Compound	Symmetry	System	Theory	Remark	Result
Co3Si2	R-3m	-	DFT-PBEsol	-	formation energy -0.48 eV/atom
orthorhombic SrCuSi2	Cmcm	-	SevenNet-0 (machine-learned potential)	-	atomic volume 19.4 Å³ per atom
HfPdNiAl	F-43m	-	SCAN	-	D(E) averaged from about 0.2 eV below to about 0.2 eV above E_F 0.603 states/eV per atom; average Fermi velocity 4.571 10⁵ m/s
tetragonal MnFe2PtNi2	P4mm	biaxial ε_∥ = +1%, (001) plane	DFT-PBEsol	doubtful	computed bandgap 0.00 eV
WNb3S7Te	Pm	+1.2% biaxial strain in the (001) plane	rev-vdW-DF2	-	D(E) averaged from about 0.4 eV below to about 0.4 eV above E_F 0.624 states/eV per atom; strain energy per atom 3.705 meV atom⁻¹; average in-plane stress (σ_xx + σ_yy)/2 (tensile > 0) 2.602 GPa
orthorhombic Sc3HfCo4	Pmmm	alternating spin-up and spin-down (100) planes	DFT-PBEsol	-	net magnetization 0.00 μ_B/atom
rhombohedral potassium hexaiodotellurate (K2TeI6)	R-3	-	HSE06+D3	-	atomic volume 43.4 Å³ per atom
trigonal Y3NiCd2	P-3m1	-	MACE-MPA-0 (machine-learned potential)	-	atomic volume 24.0 Å³ per atom